DFT results

Within r²SCAN, rhombohedral BaPtAg$_{2}$ in R3m is found to have a mean imaginary part of the interband dielectric function from 800 to 2500 nm of 16.
orthorhombic InAt in Cmcm was studied in r²SCAN shifted to the HSE06 gap + SOC, where its calculated absorption onset energy minus bandgap equals 0.08 eV, its optical absorption edge at 10 μm⁻¹ (direct transitions only) equals 1.61 eV, its coefficient of direct absorption for 589 nm light equals 39 per μm and its theoretical maximum power conversion efficiency of a 0.5 μm thick solar cell from direct absorption equals 21.7 %.
Sc2CrFe3 in P63/mmc was studied in r²SCAN, where its local magnetic moment on Sc equals -0.39 μB, its local magnetic moment on Cr equals -2.68 μB and its local magnetic moment on Fe equals 2.45 μB.
Within r²SCAN, FeGeSi30 in P1 is found to have a net magnetic moment μ of 0.0 Bohr magnetons per atom.
monoclinic CaGeI$_{4}$ in C2/m was studied in r²SCAN+rVV10, where its formation energy relative to the convex hull equals 7 meV atom⁻¹, its cohesive energy per atom equals 3.09 eV atom⁻¹, its density ρ equals 4.53 g/cm³ and its ΔH$_{f}$ (incl. SOC) equals -1.055 eV atom⁻¹.
Within r²SCAN, monoclinic Zr$_{2}$Mo$_{4}$In$_{3}$C$_{3}$ in C2/c is found to have a per-atom electron population of the occupied In(5p) states of 2.2, an In 5p-band center vs. E$_{F}$ (occupied states) of -3.37 eV, a per-atom electron population of the occupied C(2p) states of 3.1 and a C 2p-band center vs. E$_{F}$ (occupied states) of -4.87 eV.
tetragonal Mo$_{2}$Ga in I4/mmm was studied in r²SCAN, where its main component V$_{zz}$ of the EFG tensor at Mo equals -5.49 ×10²¹ V/m², its Mo quadrupolar asymmetry parameter η$_{Q}$ equals 0.00, its Mo quadrupolar coupling magnitude equals 2.92 MHz, its highest nuclear quadrupole resonance frequency of molybdenum equals 0.876 MHz, its main component V$_{zz}$ of the EFG tensor at Ga equals -4.82 ×10²¹ V/m² and its Ga quadrupolar asymmetry parameter η$_{Q}$ equals 0.00.
Within r²SCAN, monoclinic Np$_{2}$O$_{5}$ in C2/c is found to have an electron mass parallel to the b-axis of 3.1 m₀ and an electron effective mass along c of 3.4 m₀.
Within r²SCAN, cubic MgPdZn$_{4}$ in F-43m is found to have a lightness in the CIE L*a*b* color space of 82, a redness (a*) of 0.00, a colour coordinate b* of -2 and a chroma (C*$_{ab}$) of 3.
Within r²SCAN, orthorhombic HfTiAs in Pnma is found to have a N(E$_{F}$) with SOC of 0.62 per eV per atom.
Dy1 La2 Te6 Tl3 in #12 was studied in r²SCAN+rVV10 shifted to the HSE06 gap (remark: 4f levels left out), where its calculated absorption onset energy minus bandgap equals 1.18 eV, its optical absorption edge at 10 μm⁻¹ (direct transitions only) equals 2.88 eV, its coefficient of direct absorption for 589 nm light equals 0.018 per μm and its theoretical maximum power conversion efficiency of a 0.5 μm thick solar cell from direct absorption equals 6.4 %.
Within r²SCAN, hexagonal SrCuSn in P-6m2 is found to have a g(E$_{F}$) of 0.41 per eV per atom.
monoclinic K$_{2}$NaBAs$_{2}$ in C2/m was studied in HSE, where its calculated band-gap energy equals 2.1 eV.
Within r²SCAN, Pa4OsRh3 in Pmm2 is found to have a heat of formation of -0.7 eV atom⁻¹.
Within r²SCAN+U+rVV10, triclinic Fe$_{2}$HCl$_{6}$ in P-1 is found to have a formation energy relative to the convex hull of 108 meV atom⁻¹ and a density ρ of 2.48 g/cm³.
tetragonal Nb$_{2}$NiPd in P4/mmm was studied in r²SCAN, where its distance between the nearest niobium and nickel atoms equals 2.69 Å and its nearest-neighbour spacing d(Pd–Pd) equals 2.77 Å.